ordered AlSb0.25As0.75 (P-43m); DFT (PBEsol); volumetric mass density 3.859 g/cm³; average nearest-neighbor distance ⟨d_NN⟩ 2.499 Å; cell parameter a 5.804 Å; ⟨d_NN⟩ (Al site, 4-fold coordination) 2.515 Å